Simulation summary

rearranged OH-terminated amorphous Al2O3 after adsorption of 5.4 HCl/nm² (1.11 nm² surface cell) was studied in r²SCAN+rVV10 (remark: a rebuilt layer, which a real surface needn't reach; from a provisional projection; one patch of a glass that a learned potential made), where its initial mean ICOHP of intact O–Al backbonds, surface O later bonded to 1 added H equals -5.43 eV and its mean ICOHP per intact O–Al back bond in the modified surface, surface O carrying 1 added H equals -5.42 eV.

I-covered Al(111) at a coverage of 7.3 I atoms/nm², starting from the clean surface (0.83 nm² surface cell) was studied in r²SCAN+rVV10 (remark: a rebuilt layer, which a real surface needn't reach; from a provisional projection), where its mean ICOHP of the intact Al–Al back bonds before modification, for surface Al bonded to 1 I of the added atoms equals -1.95 eV and its average back-bond ICOHP to Al after surface modification (unbroken bonds, surface Al with 1 added I) equals -1.91 eV.